Computed values

Compound, Space group, System, Theory, Remark, "Adsorption energy per Cl atom (against ½ Cl2, negative if bound, without zero-point energy) [eV]"
CoSi, #198, "self-supporting film (orientation (100), thickness 0.66 nm), 12 atomic layers, both surfaces ending in Co/Si, truncated 0.87 Å above the next Co/Si layer, ordered top-side Cl adsorbate layer, 5.2 × 10¹⁴ atoms/cm²", RPBE on rescaled r2SCAN geometries, not checked against measurements, -1.54
Cu, #225, "self-supporting film (orientation (110), thickness 1.14 nm), 9-atomic-layer slab, ordered Cl adsorption on the top side at a coverage of 5.5 × 10¹⁴ atoms/cm²", PBEsol on rescaled r2SCAN geometries, not checked against measurements, -2.17